Simulation summary

[SevenNet-l3i5 (machine-learned potential)] Cs1 H5 K2 Rb2 in C2/m: minimum optical phonon frequency ω_min at the Γ point (imaginary modes negative) = 45.63 cm-1